DFT results

rhombohedral RaWF<sub>6</sub> (space group R-3m) was studied in DFT (r2SCAN), where its E<sub>f</sub> equals -3.11 eV/atom. monoclinic ordered Na<sub>0.25</sub>Li<sub>0.75</sub>O (space group Cm) was studied in RPA@r2SCAN, where its E<sub>f</sub> equals -1.44 eV/atom. Within DFT (r2SCAN), Ti2PdCu2 (space group P4/nmm) is found to have an E<sub>f</sub> of -0.33 eV/atom. rhombohedral BaRhAg<sub>2</sub>In<sub>4</sub> (space group R-3m) was studied in r2SCAN+SOC (remark: doubtful: it includes the strain energy of another functional's geometry), where its E<sub>f</sub> equals -0.33 eV/atom. tetragonal AgCuGa<sub>2</sub>Se<sub>4</sub> (space group I-4) was studied in r2SCAN+D3(BJ), where its E<sub>f</sub> equals -0.53 eV/atom. Within DFT (LDA), monoclinic ordered Mg<sub>0.5</sub>Zn<sub>1.5</sub>AgF<sub>5</sub> (space group Cm) is found to have an E<sub>f</sub> of -2.38 eV/atom. Within DFT-PBEsol, Ba2SnTeS6 (space group Pmn21) is found to have an E<sub>f</sub> of -1.02 eV/atom. Within DFT (r2SCAN), RbAg3Te2 (space group C2/m) is found to have an E<sub>f</sub> of -0.47 eV/atom.